Calculated properties

the Σ43 (335)[1-10] symmetric tilt grain boundary in bcc Ta was studied in r²SCAN (remark: not checked against measurements; a lower structure may exist; may depend on the cell's size), where its W_sep equals 4.96 J/m².